{"compound": "Ba2PI", "space_group": "R-3m", "method": "hybrid DFT (HSE06)", "theoretical least direct gap [eV]": 1.91}
{"compound": "Ca5Fe2N4", "space_group": "P4/ncc", "method": "hybrid DFT (HSE06)", "theoretical least direct gap [eV]": 1.08}
{"compound": "cubic Sc3TiRh4SbTe3", "space_group": "P-43m, no. 215", "method": "DFT (r2SCAN)", "theoretical least direct gap [eV]": 1.09}
{"compound": "orthorhombic Ga3AsP3H3", "space_group": "Cmc2_1, no. 36", "method": "HSEsol", "theoretical least direct gap [eV]": 2.27, "theoretical band gap with spin-orbit coupling [eV]": 2.24, "density [g/cm³]": 3.69, "energy above competing phases [meV/atom]": 49}